r2SCAN meta-GGA gives orthorhombic Mn2OCl2 (Fdd2, no. 43) a formation energy ΔEcp relative to the most competing phases of 57 meV/atom. r²SCAN+rVV10 predicts that orthorhombic BiLuSe3 (Pnma, no. 62) has a formation energy ΔEcp relative to the most competing phases of 91 meV/atom. r²SCAN+rVV10 predicts that orthorhombic CaNaAs (Pnma, no. 62) has a formation energy ΔEcp relative to the most competing phases of 29 meV/atom. r2SCAN meta-GGA predicts that trigonal Al4Ga2O9 (P-3c1, no. 165) has a formation energy ΔEcp relative to the most competing phases of 12 meV/atom. r²SCAN+U gives rhombohedral TcFe2CoO6 (R3, no. 146) a formation energy ΔEcp relative to the most competing phases of 23 meV/atom. r²SCAN+rVV10 gives triclinic TcCdI2Cl4 (P-1, no. 2) a formation energy ΔEcp relative to the most competing phases of 72 meV/atom. r2SCAN meta-GGA predicts that orthorhombic CaLa2S4 (calcium lanthanum sulfide) (Pbam, no. 55) has a formation energy ΔEcp relative to the most competing phases of 65 meV/atom. r2SCAN meta-GGA gives Na8Fe3S8 (C2) a formation energy ΔEcp relative to the most competing phases of 15 meV/atom. DFT (PBE) gives tetragonal Al7Pd2Re11 (P4/mmm, no. 123) a formation energy ΔEcp relative to the most competing phases of 37 meV/atom. r2SCAN meta-GGA predicts that monoclinic CuLaRaTlO5 (P21, no. 4) has a formation energy ΔEcp relative to the most competing phases of 21 meV/atom. r²SCAN+U gives MnCrO4 (P21/c) a formation energy ΔEcp relative to the most competing phases of 15 meV/atom. r2SCAN meta-GGA gives triclinic NaKO (P-1, no. 2) a formation energy ΔEcp relative to the most competing phases of 39 meV/atom.